Relaxed structures from a DFT study of interstitial O near the interface of GeO2 on Ge(001)

They can include metastable forms and reference structures, such as a clean host or a free molecule. Learned potentials proposed many of the starting structures, and made any amorphous part.

A periodic cell (Ge124H6O64), relaxed in r2SCAN:
194
Lattice="11.3532 0 0 0 11.3532 0 0.4811 -0.3806 28.5721" pbc="T T T"
H 4.359 9.261 0.046
O 5.066 4.754 0.066
O 5.808 0.545 0.583
O 3.192 2.792 0.805
O 8.601 8.191 0.772
H 11.17 5.401 1.016
Ge 7.237 1.341 1.303
Ge 2.048 7.415 1.273
Ge 9.782 9.44 1.294
Ge 1.996 1.621 1.427
Ge 4.322 3.991 1.482
Ge 10.211 4.325 1.519
Ge 3.883 9.141 1.475
Ge 7.479 7.062 1.634
Ge 0.212 8.371 2.649
Ge 8.627 11.152 2.63
Ge 0.215 2.721 2.743
Ge 2.993 5.609 2.706
Ge 3.073 11.152 2.697
Ge 5.941 2.756 2.824
Ge 5.756 8.299 2.822
Ge 8.769 5.56 3.016
Ge 10.102 1.227 4.062
Ge 1.617 4.172 4.149
Ge 7.208 9.794 4.125
Ge 1.545 9.851 4.143
Ge 4.509 1.228 4.151
Ge 7.284 4.137 4.31
Ge 4.419 6.877 4.268
Ge 10.236 7.019 4.259
Ge 3.057 2.716 5.538
Ge 8.744 2.648 5.571
Ge 0.282 5.566 5.624
Ge 2.982 8.394 5.579
Ge 8.682 8.421 5.57
Ge 0.134 11.23 5.583
Ge 5.866 11.169 5.597
Ge 5.837 5.516 5.707
Ge 10.211 4.102 6.935
Ge 7.321 1.19 6.96
Ge 1.596 1.312 6.958
Ge 7.284 6.984 7.029
Ge 4.426 9.785 7.021
Ge 10.085 9.813 7.034
Ge 4.441 4.082 7.089
Ge 1.639 6.972 7.079
Ge 5.896 2.563 8.347
Ge 8.809 5.54 8.296
Ge 2.996 -0.104 8.393
Ge 0.208 2.713 8.431
Ge 0.155 8.388 8.444
Ge 3.045 5.558 8.519
Ge 5.843 8.384 8.477
Ge 8.696 11.22 8.485
Ge 7.484 3.953 9.55
Ge 4.41 1.296 9.841
Ge 1.517 9.903 9.821
Ge 10.105 1.338 9.879
Ge 1.576 4.142 9.897
Ge 10.073 6.961 9.855
Ge 4.295 7.143 9.943
Ge 7.235 9.828 9.9
O 6.24 5.092 10.082
Ge 5.765 -0.117 11.292
Ge 11.507 -0.085 11.287
Ge 3.021 2.731 11.301
Ge 8.707 2.789 11.283
Ge 11.492 5.573 11.29
Ge 8.651 8.387 11.298
Ge 2.891 8.562 11.301
Ge 5.559 5.83 11.537
Ge 7.167 1.412 12.587
Ge 1.615 1.283 12.723
Ge 1.547 7.035 12.668
Ge 10.1 9.822 12.688
Ge 4.333 4.162 12.828
Ge 10.093 4.191 12.766
Ge 7.234 7.039 12.81
Ge 4.355 9.87 12.799
Ge 8.601 -0.011 13.897
Ge 11.56 2.713 14.101
Ge 5.818 2.738 14.171
Ge 2.893 5.629 14.156
Ge 8.661 5.616 14.204
Ge 5.762 8.431 14.209
Ge 11.54 8.404 14.154
Ge 2.966 -0.083 14.3
Ge 10.052 1.265 15.376
Ge 7.29 9.928 15.363
Ge 1.569 4.143 15.561
Ge 7.225 4.176 15.59
Ge 4.25 7.047 15.648
Ge 10.15 6.992 15.612
Ge 4.487 1.293 15.687
Ge 1.531 9.796 15.74
Ge 9.133 8.979 16.605
Ge 10.868 10.788 16.743
Ge 8.911 2.883 16.793
Ge 5.617 5.482 16.91
Ge 5.996 -0.178 16.951
Ge 3.307 3.066 16.953
Ge 11.297 5.284 16.957
O 10.008 4.138 17.345
Ge 2.926 8.424 17.297
O 4.462 4.286 17.559
H 6.847 0.676 17.885
O 6.382 6.449 18.201
O 8.373 8.871 18.218
O 8.453 2.139 18.342
H 0.516 5.623 18.314
O 10.798 0.186 18.366
O 2.511 2.478 18.424
Ge 4.681 9.734 18.41
O 2.061 7.445 18.58
O 3.931 11.092 19.271
O 10.655 7.529 19.357
O 6.75 3.905 19.571
Ge 9.177 8.434 19.704
O 5.479 8.747 19.663
O 1.098 9.76 19.704
Ge 8.253 3.01 19.835
Ge 6.347 7.232 19.771
Ge 0.943 8.022 19.813
Ge 11.069 10.818 19.925
Ge 2.612 2.964 20.098
O 9.648 3.987 20.188
O 3.86 4.158 20.324
O 1.137 3.782 20.512
O 7.945 7.491 20.483
O 9.707 9.882 20.544
Ge 5.523 4.406 20.737
Ge 3.966 0.23 20.934
O 11.492 0.764 20.972
O 5.645 6.135 20.957
O 2.853 1.557 21.099
O 8.048 1.899 21.166
O 5.598 0.705 21.341
Ge 10.96 3.896 21.335
O 1.251 7.59 21.478
O 3.505 10.219 21.909
Ge 6.582 1.91 22.125
O 10.874 5.441 22.096
O 5.909 3.529 22.203
O 10.694 2.758 22.626
O 5.703 8.41 22.585
Ge 11.24 1.103 22.668
Ge 0.435 6.733 22.784
O 10.062 -0.013 23.249
Ge 4.433 9.488 23.187
O 3.438 2.814 23.601
O 10.467 7.569 23.625
O 1.295 0.972 23.699
O 7.728 6.416 23.706
O 6.997 1.514 23.755
Ge 6.136 7.169 23.775
O 1.723 6.242 23.868
H 3.958 3.525 23.997
O 4.694 6.13 23.955
O 3.24 8.612 24.114
O 5.034 10.817 24.154
Ge 3.204 6.919 24.542
Ge 2.131 2.224 24.591
Ge 9.263 6.718 24.608
O 7.935 10.335 24.621
Ge 6.574 0.083 24.653
Ge 9.533 -0.294 24.899
O 1.042 3.555 24.881
O 10.072 5.237 25.09
O 6.048 8.223 25.186
O 10.492 9.767 25.55
H 9.506 0.955 25.755
O 2.837 1.504 26.018
Ge 11.265 4.298 25.968
O 8.76 7.614 26.04
O 6.438 0.657 26.301
O 3.106 6.671 26.273
Ge 7.115 7.993 26.538
O 1.721 10.176 26.452
O 10.421 2.978 26.77
O 0.481 7.712 26.876
Ge 11.55 9.43 26.869
Ge 2.678 0.132 27.069
O 0.866 5.093 27.214
O 6.413 6.579 27.278
Ge 1.753 6.612 27.415
O 6.933 9.434 27.514
O 4.215 10.743 27.464
O 8.174 4.334 27.609
Ge 5.954 10.912 27.56
Ge 9.393 3.197 28.19
Ge 6.99 5.367 28.411
O 10.837 9.891 28.405
O 1.796 0.626 28.496
O 8.624 1.631 28.5

A periodic cell (Ge124H6O64), relaxed in r2SCAN:
194
Lattice="11.3532 0 0 0 11.3532 0 0.4811 -0.3806 28.5721" pbc="T T T"
H 4.347 9.261 0.042
O 5.015 4.801 0.078
O 5.787 0.558 0.591
O 3.167 2.804 0.798
O 8.581 8.21 0.77
H 11.148 5.409 1.002
Ge 7.222 1.357 1.298
Ge 2.035 7.423 1.274
Ge 9.764 9.456 1.295
Ge 1.972 1.635 1.425
Ge 4.286 4.007 1.485
Ge 10.185 4.341 1.516
Ge 3.868 9.153 1.471
Ge 7.457 7.093 1.644
Ge 0.199 8.381 2.639
Ge 8.611 11.175 2.63
Ge 0.186 2.735 2.741
Ge 2.954 5.614 2.72
Ge 3.059 11.163 2.688
Ge 5.925 2.779 2.806
Ge 5.741 8.34 2.839
Ge 8.749 5.579 3.013
Ge 4.504 1.245 4.131
Ge 10.079 1.244 4.069
Ge 7.196 9.846 4.149
Ge 1.529 9.861 4.13
Ge 1.565 4.183 4.169
Ge 10.227 7.031 4.248
Ge 7.265 4.149 4.298
Ge 4.405 6.886 4.252
Ge 3.037 2.712 5.507
Ge 8.686 8.444 5.548
Ge 8.715 2.668 5.579
Ge 2.969 8.399 5.555
Ge 0.121 11.239 5.571
Ge 5.867 11.247 5.634
Ge 5.821 5.527 5.691
Ge 0.217 5.568 5.662
Ge 1.595 1.309 6.933
Ge 7.291 1.3 7.045
Ge 4.411 4.08 7.049
Ge 10.111 4.126 6.994
Ge 7.293 6.997 6.981
Ge 4.408 9.81 6.974
Ge 10.072 9.833 7.027
Ge 1.618 6.986 7.06
Ge 3.008 -0.102 8.37
Ge 0.2 2.716 8.382
Ge 8.669 5.538 8.391
Ge 0.151 8.397 8.432
Ge 5.856 8.407 8.382
Ge 8.688 -0.112 8.487
Ge 5.857 2.698 8.464
Ge 3.024 5.546 8.472
Ge 10.182 1.301 9.846
Ge 4.456 7.018 9.838
Ge 10.076 6.956 9.824
Ge 1.6 9.831 9.794
Ge 4.408 1.274 9.851
Ge 1.562 4.121 9.861
Ge 7.269 4.152 9.863
Ge 7.253 9.781 9.864
Ge 8.797 2.76 11.221
Ge 3.019 8.445 11.23
Ge 0.22 -0.148 11.26
Ge 2.956 2.678 11.271
Ge 5.871 5.634 11.25
Ge 11.495 5.557 11.256
Ge 8.68 8.367 11.28
Ge 5.791 11.149 11.267
O 5.885 2.78 11.578
Ge 7.007 1.584 12.428
Ge 4.699 3.881 12.53
Ge 1.634 6.965 12.583
Ge 10.133 9.803 12.646
Ge 1.616 1.237 12.727
Ge 10.13 4.149 12.732
Ge 7.239 6.988 12.729
Ge 4.383 9.806 12.764
Ge 8.612 -0.023 13.872
Ge 11.584 2.691 14.09
Ge 3.02 5.582 14.061
Ge 8.659 5.567 14.143
Ge 0.262 8.343 14.138
Ge 5.769 8.356 14.162
Ge 3.02 -0.114 14.281
Ge 5.882 2.682 14.413
Ge 7.277 9.88 15.304
Ge 10.05 1.275 15.357
Ge 1.649 4.15 15.459
Ge 10.156 6.943 15.53
Ge 4.241 7.017 15.621
Ge 7.295 4.207 15.69
Ge 1.567 9.77 15.71
Ge 4.485 1.23 15.791
Ge 9.148 8.946 16.547
Ge 10.884 10.778 16.696
Ge 9.005 2.9 16.848
Ge 11.376 5.288 16.895
Ge 5.615 5.491 16.948
Ge 3.289 3.059 16.977
Ge 6.044 11.098 16.975
Ge 2.942 8.414 17.323
O 10.241 4.028 17.391
O 4.474 4.262 17.559
H 6.949 0.596 17.863
H 0.655 5.702 18.204
O 8.401 8.816 18.165
O 10.807 0.161 18.324
O 6.308 6.48 18.254
O 8.492 2.16 18.379
O 2.442 2.546 18.445
Ge 4.702 9.719 18.45
O 2.099 7.469 18.639
O 3.943 -0.251 19.267
O 10.68 7.531 19.358
O 6.748 3.916 19.595
Ge 9.188 8.425 19.673
O 5.483 8.766 19.738
O 1.097 9.78 19.737
Ge 6.34 7.245 19.829
Ge 0.952 8.041 19.848
Ge 8.254 3.028 19.868
Ge 11.054 10.831 19.904
Ge 2.595 2.995 20.124
O 9.632 4.029 20.216
O 3.865 4.172 20.332
O 7.962 7.496 20.478
O 9.683 9.893 20.498
O 1.142 3.826 20.582
Ge 5.523 4.413 20.767
Ge 3.959 0.243 20.931
O 11.439 0.798 20.944
O 5.664 6.137 21.019
O 2.837 1.564 21.09
O 8.046 1.908 21.189
O 5.59 0.723 21.339
Ge 10.944 3.926 21.365
O 1.245 7.608 21.513
O 3.5 10.231 21.904
Ge 6.576 1.913 22.142
O 10.851 5.465 22.135
O 5.902 3.53 22.229
O 10.657 2.767 22.632
O 5.697 8.419 22.593
Ge 11.209 1.113 22.651
Ge 0.423 6.753 22.816
O 10.045 -0.018 23.234
Ge 4.424 9.499 23.186
O 3.408 2.826 23.594
O 1.272 0.98 23.67
O 7.719 6.433 23.72
O 10.457 7.596 23.65
O 6.995 1.514 23.768
Ge 6.126 7.181 23.788
O 1.71 6.254 23.896
H 3.936 3.523 24.004
O 4.683 6.145 23.971
O 3.228 8.626 24.11
O 5.025 10.831 24.148
Ge 2.101 2.226 24.579
Ge 9.251 6.739 24.626
Ge 3.195 6.938 24.558
O 7.927 10.339 24.631
Ge 6.565 0.084 24.665
Ge 9.526 -0.286 24.891
O 1.007 3.55 24.874
O 10.058 5.257 25.104
O 6.036 8.243 25.193
O 10.489 9.781 25.546
H 9.505 0.971 25.735
O 2.808 1.5 26.002
Ge 11.25 4.309 25.973
O 8.747 7.635 26.056
O 6.421 0.665 26.307
O 3.099 6.706 26.289
Ge 7.1 8.011 26.548
O 1.711 10.169 26.464
O 10.391 2.999 26.773
O 0.457 7.715 26.888
Ge 11.533 9.435 26.874
Ge 2.656 0.139 27.07
O 0.871 5.096 27.206
O 6.394 6.596 27.28
Ge 1.74 6.624 27.423
O 6.918 9.451 27.524
O 4.195 10.758 27.468
O 8.131 4.344 27.629
Ge 5.934 10.924 27.569
Ge 9.363 3.212 28.193
Ge 6.956 5.392 28.427
O 10.814 9.906 28.403
O 1.771 0.643 28.491
O 8.605 1.639 28.489

A periodic cell (Ge124H6O64, charge +1, net moment 1 μB), relaxed in r2SCAN:
194
Lattice="11.3532 0 0 0 11.3532 0 0.4811 -0.3806 28.5721" pbc="T T T"
H 4.334 9.29 0.035
O 5.001 4.828 0.095
O 5.773 0.574 0.579
O 3.142 2.837 0.818
O 8.56 8.244 0.784
H 11.123 5.435 1.004
Ge 7.189 1.401 1.274
Ge 2.008 7.45 1.252
Ge 9.746 9.49 1.289
Ge 1.948 1.658 1.426
Ge 4.26 4.043 1.496
Ge 10.148 4.369 1.497
Ge 3.843 9.177 1.458
Ge 7.431 7.123 1.639
Ge 0.181 8.406 2.642
Ge 8.595 11.236 2.608
Ge 0.145 2.762 2.728
Ge 2.912 5.657 2.725
Ge 3.041 11.185 2.694
Ge 5.895 2.801 2.824
Ge 5.714 8.377 2.837
Ge 8.722 5.604 3.01
Ge 4.473 1.265 4.144
Ge 10.053 1.278 4.078
Ge 1.505 9.89 4.134
Ge 7.166 9.92 4.104
Ge 1.512 4.211 4.151
Ge 4.372 6.924 4.246
Ge 10.201 7.054 4.241
Ge 7.239 4.183 4.303
Ge 2.969 2.733 5.494
Ge 8.669 8.535 5.488
Ge 8.691 2.703 5.6
Ge 2.94 8.431 5.573
Ge 0.099 11.267 5.586
Ge 0.175 5.581 5.684
Ge 5.782 5.567 5.689
Ge 5.851 11.273 5.661
Ge 7.235 7.145 6.884
Ge 1.536 1.356 6.966
Ge 4.332 4.11 7.005
Ge 10.063 4.152 7.041
Ge 4.381 9.84 6.999
Ge 10.051 9.856 7.032
Ge 7.285 1.325 7.069
Ge 1.589 7.004 7.06
Ge 8.618 5.737 8.265
Ge 2.955 -0.085 8.393
Ge 5.755 2.716 8.404
Ge 5.82 8.436 8.428
Ge 8.684 -0.098 8.524
Ge 11.493 2.728 8.477
Ge 2.988 5.56 8.482
Ge 11.478 8.399 8.452
Ge 7.074 4.399 9.571
Ge 4.378 1.288 9.845
Ge 10.046 6.958 9.847
Ge 1.642 9.764 9.819
Ge 10.264 1.159 9.935
Ge 1.573 4.124 9.898
Ge 4.459 6.968 9.873
Ge 7.24 9.816 9.891
O 8.536 3.552 10.115
Ge 5.771 -0.134 11.286
Ge 3.013 2.701 11.325
Ge 11.475 5.533 11.295
Ge 5.842 5.554 11.325
Ge 3.044 8.392 11.274
Ge 8.671 8.382 11.309
Ge 0.309 11.107 11.322
Ge 8.99 2.527 11.484
Ge 7.187 1.354 12.606
Ge 1.585 6.976 12.641
Ge 4.429 4.129 12.75
Ge 7.273 6.945 12.74
Ge 10.155 9.764 12.706
Ge 1.669 1.216 12.757
Ge 4.404 9.8 12.781
Ge 10.211 4.119 12.867
Ge 8.639 -0.075 13.912
Ge 2.979 5.582 14.109
Ge 0.306 2.647 14.19
Ge 5.864 2.712 14.179
Ge 8.714 5.573 14.198
Ge 0.251 8.347 14.164
Ge 5.813 8.336 14.174
Ge 3.034 -0.149 14.316
Ge 7.342 9.822 15.345
Ge 10.084 1.208 15.39
Ge 1.692 4.109 15.562
Ge 7.284 4.152 15.589
Ge 10.207 6.931 15.607
Ge 4.289 7 15.638
Ge 4.558 1.242 15.689
Ge 1.578 9.749 15.753
Ge 9.189 8.912 16.616
Ge 8.963 2.844 16.805
Ge 10.905 10.738 16.758
Ge 5.673 5.451 16.922
Ge 6.066 11.103 16.932
Ge 3.39 3.023 16.974
Ge 11.382 5.233 16.95
O 10.143 4.033 17.32
Ge 2.974 8.381 17.316
O 4.555 4.23 17.578
H 6.962 0.587 17.84
O 6.404 6.46 18.191
O 8.423 8.81 18.221
H 0.584 5.585 18.309
O 10.809 0.145 18.37
O 8.463 2.137 18.351
O 2.557 2.45 18.422
Ge 4.727 9.713 18.417
O 2.111 7.408 18.597
O 3.976 11.086 19.247
O 10.702 7.482 19.354
O 6.76 3.913 19.571
Ge 9.223 8.381 19.714
O 5.537 8.746 19.671
O 1.128 9.729 19.674
Ge 8.26 3.018 19.842
Ge 6.381 7.218 19.778
Ge 0.982 7.993 19.822
Ge 11.097 10.779 19.93
Ge 2.624 2.955 20.096
O 9.654 4.003 20.169
O 3.859 4.165 20.314
O 1.134 3.764 20.467
O 7.982 7.446 20.489
O 9.747 9.83 20.552
Ge 5.522 4.403 20.733
Ge 3.985 0.224 20.915
O 11.518 0.727 20.974
O 5.647 6.132 20.951
O 2.87 1.547 21.09
O 8.059 1.909 21.172
O 5.615 0.701 21.327
Ge 10.971 3.899 21.314
O 1.269 7.593 21.497
O 3.51 10.211 21.876
Ge 6.586 1.91 22.121
O 10.895 5.44 22.083
O 5.899 3.523 22.197
O 10.698 2.752 22.593
O 5.688 8.409 22.574
Ge 11.233 1.095 22.658
Ge 0.428 6.738 22.792
O 10.035 -0.003 23.236
Ge 4.423 9.493 23.173
O 3.405 2.83 23.594
O 10.445 7.577 23.607
O 1.276 0.969 23.705
O 7.707 6.428 23.708
O 6.995 1.521 23.753
Ge 6.117 7.179 23.774
O 1.698 6.257 23.901
H 3.927 3.538 23.991
O 4.674 6.143 23.966
O 3.223 8.629 24.101
O 5.016 10.833 24.132
Ge 3.188 6.941 24.548
Ge 6.553 0.095 24.647
Ge 2.104 2.234 24.587
Ge 9.241 6.742 24.603
O 7.914 10.347 24.633
Ge 9.512 -0.275 24.889
O 1.003 3.556 24.872
O 10.054 5.265 25.086
O 6.025 8.25 25.173
O 10.473 9.783 25.538
H 9.495 0.974 25.743
O 2.806 1.526 26.023
Ge 11.243 4.322 25.958
O 8.733 7.633 26.04
O 6.398 0.683 26.289
O 3.088 6.721 26.284
Ge 7.089 8.032 26.526
O 1.699 10.183 26.466
O 10.373 3.02 26.765
O 11.788 7.731 26.895
Ge 11.519 9.451 26.865
Ge 2.646 0.153 27.069
O 0.854 5.108 27.203
O 6.364 6.637 27.285
Ge 1.722 6.636 27.402
O 6.906 9.469 27.51
O 4.182 10.771 27.477
O 8.109 4.393 27.608
Ge 5.922 10.942 27.55
Ge 9.332 3.252 28.165
Ge 6.934 5.428 28.415
O 10.801 9.927 28.398
O 1.762 0.649 28.498
O 8.556 1.69 28.466

A periodic cell (Ge124H6O64, charge -1, net moment 1 μB), relaxed in r2SCAN:
194
Lattice="11.3532 0 0 0 11.3532 0 0.4811 -0.3806 28.5721" pbc="T T T"
H 4.345 9.269 0.046
O 5.015 4.803 0.083
O 5.786 0.561 0.584
O 3.167 2.806 0.799
O 8.58 8.212 0.771
H 11.145 5.407 1
Ge 7.219 1.359 1.302
Ge 2.036 7.427 1.281
Ge 9.763 9.457 1.304
Ge 1.973 1.636 1.435
Ge 4.286 4.009 1.492
Ge 10.185 4.342 1.526
Ge 3.868 9.159 1.477
Ge 7.458 7.097 1.653
Ge 0.197 8.383 2.647
Ge 8.609 11.176 2.635
Ge 2.953 5.615 2.728
Ge 3.059 11.166 2.7
Ge 0.187 2.735 2.751
Ge 5.924 2.779 2.813
Ge 5.74 8.343 2.846
Ge 8.748 5.581 3.021
Ge 4.503 1.247 4.143
Ge 10.076 1.244 4.077
Ge 1.528 9.862 4.14
Ge 1.565 4.185 4.18
Ge 7.195 9.847 4.158
Ge 7.264 4.151 4.306
Ge 4.404 6.888 4.26
Ge 10.227 7.032 4.26
Ge 3.034 2.714 5.519
Ge 8.716 2.671 5.588
Ge 2.969 8.4 5.566
Ge 8.685 8.447 5.558
Ge 0.118 11.239 5.58
Ge 5.867 11.246 5.644
Ge 5.82 5.529 5.701
Ge 0.217 5.568 5.673
Ge 1.592 1.308 6.946
Ge 10.109 4.127 7.007
Ge 7.294 7 6.992
Ge 4.406 9.811 6.988
Ge 10.073 9.834 7.041
Ge 7.292 1.3 7.053
Ge 4.41 4.081 7.059
Ge 1.618 6.987 7.072
Ge 3.009 -0.097 8.383
Ge 0.195 2.714 8.396
Ge 8.667 5.54 8.402
Ge 0.152 8.396 8.446
Ge 5.856 8.408 8.396
Ge 8.686 -0.111 8.498
Ge 5.857 2.698 8.468
Ge 3.023 5.546 8.484
Ge 10.075 6.955 9.839
Ge 1.603 9.832 9.807
Ge 4.411 1.283 9.869
Ge 10.176 1.301 9.866
Ge 1.554 4.125 9.873
Ge 7.264 4.152 9.873
Ge 4.454 7.019 9.854
Ge 7.253 9.783 9.88
Ge 8.787 2.769 11.233
Ge 3.01 8.434 11.245
Ge 2.953 2.683 11.275
Ge 5.873 5.629 11.258
Ge 11.5 5.566 11.271
Ge 8.688 8.375 11.293
Ge 0.214 11.197 11.27
Ge 5.786 11.153 11.275
O 5.855 2.76 11.522
Ge 7.002 1.588 12.43
Ge 4.697 3.884 12.532
Ge 1.635 6.96 12.62
Ge 1.611 1.238 12.727
Ge 10.137 4.148 12.74
Ge 7.241 6.991 12.732
Ge 10.137 9.8 12.679
Ge 4.386 9.796 12.77
Ge 8.592 0 13.806
Ge 3.076 5.535 14.001
Ge 11.585 2.683 14.105
Ge 8.667 5.574 14.144
Ge 0.258 8.346 14.12
Ge 5.777 8.355 14.179
Ge 3.017 -0.118 14.276
Ge 5.887 2.686 14.375
Ge 10.033 1.25 15.34
Ge 7.31 9.891 15.285
Ge 1.666 4.161 15.447
Ge 10.166 6.947 15.538
Ge 4.23 6.998 15.612
Ge 7.294 4.205 15.673
Ge 1.56 9.768 15.71
Ge 4.489 1.234 15.77
Ge 9.155 8.946 16.543
Ge 10.881 10.773 16.689
Ge 9.003 2.893 16.821
Ge 11.383 5.272 16.873
Ge 5.614 5.482 16.928
Ge 6.05 11.101 16.944
Ge 3.297 3.059 16.955
Ge 2.95 8.408 17.298
O 10.236 4.02 17.379
O 4.497 4.239 17.564
H 6.933 0.596 17.857
H 0.643 5.697 18.189
O 6.326 6.456 18.247
O 8.401 8.813 18.165
O 10.822 0.163 18.323
O 8.497 2.155 18.365
O 2.447 2.548 18.432
Ge 4.707 9.716 18.416
O 2.107 7.468 18.633
O 3.953 -0.257 19.254
O 10.682 7.525 19.371
O 6.748 3.904 19.589
Ge 9.19 8.425 19.668
O 5.479 8.759 19.714
Ge 8.257 3.021 19.849
Ge 6.345 7.244 19.806
Ge 0.96 8.035 19.836
O 1.105 9.775 19.753
Ge 11.061 10.826 19.896
Ge 2.601 2.995 20.106
O 9.63 4.027 20.217
O 3.86 4.181 20.338
O 7.96 7.501 20.478
O 9.688 9.893 20.496
O 1.146 3.816 20.588
Ge 5.524 4.416 20.752
Ge 3.964 0.239 20.912
O 11.45 0.79 20.944
O 5.674 6.138 21.009
O 2.854 1.568 21.08
O 8.048 1.906 21.178
O 5.594 0.706 21.35
Ge 10.944 3.918 21.358
O 1.253 7.591 21.504
O 3.496 10.238 21.901
Ge 6.577 1.913 22.128
O 10.851 5.45 22.146
O 5.897 3.527 22.216
Ge 11.213 1.108 22.645
O 10.657 2.76 22.629
O 5.694 8.425 22.589
Ge 0.425 6.748 22.805
O 10.051 -0.023 23.234
Ge 4.421 9.505 23.179
O 3.407 2.828 23.599
O 10.458 7.591 23.643
O 1.272 0.98 23.674
O 7.716 6.433 23.713
O 6.994 1.518 23.759
Ge 6.122 7.182 23.778
O 1.706 6.256 23.897
H 3.926 3.536 24
O 4.678 6.147 23.964
O 3.226 8.629 24.105
O 5.022 10.829 24.155
Ge 2.097 2.229 24.581
Ge 9.249 6.739 24.617
Ge 3.191 6.941 24.554
O 7.924 10.344 24.625
Ge 6.563 0.091 24.657
Ge 9.524 -0.284 24.889
O 1.002 3.553 24.875
O 10.049 5.257 25.109
O 6.033 8.237 25.189
O 10.48 9.782 25.552
H 9.503 0.975 25.73
O 2.803 1.509 26.008
Ge 11.246 4.313 25.975
O 8.743 7.636 26.047
O 6.422 0.669 26.301
O 3.099 6.709 26.286
Ge 7.097 8.009 26.544
O 1.702 10.184 26.459
O 10.39 3.004 26.778
O 0.463 7.722 26.881
Ge 11.531 9.439 26.878
Ge 2.655 0.146 27.073
O 0.87 5.103 27.203
O 6.396 6.596 27.282
Ge 1.743 6.63 27.427
O 6.917 9.453 27.513
O 4.195 10.761 27.455
O 8.13 4.347 27.634
Ge 5.934 10.928 27.563
Ge 9.362 3.216 28.202
Ge 6.956 5.394 28.437
O 10.815 9.906 28.407
O 1.774 0.642 28.498
O 8.602 1.642 28.491
